DFT results

According to HSE06-D3(BJ)//r2SCAN+rVV10, the reaction O-H* + GaCl3 → O-GaCl2* + HCl (first ligand exchange) on α-cristobalite SiO2(101) with 4.9 single silanols per nm² (1.63 nm² cell) has a theoretical initial band gap Eg of the thin slab with its surface states of 7.75 eV, a highest occupied level of the slab relative to the vacuum level before the reaction of -9.19 eV, a lowest unoccupied eigenvalue of the slab prior to the step (E_vac = 0) of -1.44 eV, a theoretical band gap Eg of the thin slab with surface states at the transition-state geometry of 6.31 eV, a theoretical E_gap (thin slab, incl. surface states, after reaction, any gas product removed) of 7.21 eV and a vacuum-aligned highest occupied eigenvalue of the slab in the final state without any gas-phase product of -9.18 eV.

According to HSE06-D3(BJ)//r2SCAN+rVV10, the reaction N-H* + TiBr4 → N-TiBr3* + HBr (first ligand exchange) on β-Si3N4(0001) surface with 6.0 NH2/nm² and 6.0 NH/nm² (1.50 nm² cell) has a theoretical initial band gap Eg of the thin slab with its surface states of 4.14 eV, a highest occupied level of the slab relative to the vacuum level before the reaction of -4.86 eV, a lowest unoccupied eigenvalue of the slab prior to the step (E_vac = 0) of -0.72 eV, a theoretical E_gap (thin slab, incl. surface states, after reaction, any gas product removed) of 2.44 eV, a vacuum-aligned highest occupied eigenvalue of the slab in the final state without any gas-phase product of -5.74 eV and a lowest unoccupied energy level of the product slab with respect to vacuum, without any gaseous by-product of -3.29 eV.

At the HSE06-D3(BJ)//r2SCAN+rVV10 level, the etch step (*Ge)GeCl3 → *GeCl + GeCl2(g) (GeCl2 leaving) on H-terminated Ge(111) (one H per surface Ge atom) (1.25 nm² cell) (remark: its k-points omit Γ, so the gap may be too wide) shows a theoretical energy gap Eg of the thin slab with its surface states prior to the reaction of 1.82 eV, a highest occupied level of the slab relative to the vacuum level before reaction of -5.52 eV, a vacuum-referenced lowest unoccupied eigenvalue of the slab prior to the step of -3.70 eV, a theoretical gap between the highest occupied and lowest unoccupied levels of the thin slab, surface states included, after the step and loss of any gaseous product of 1.82 eV, a vacuum-aligned highest occupied level of the product slab, free of gaseous products of -5.18 eV and a vacuum-aligned lowest unoccupied level of the product slab, free of gaseous products of -3.36 eV.